First-principles data

formula	space group	functional	remark	mixing energy relative to Ta3Ge4Si2 and Hf3Ge4Si2 in the C222 structure [meV/atom]
TaHf2Ge4Si2	C222	SCAN	doubtful: it includes the strain energy of another functional's geometry	-14.81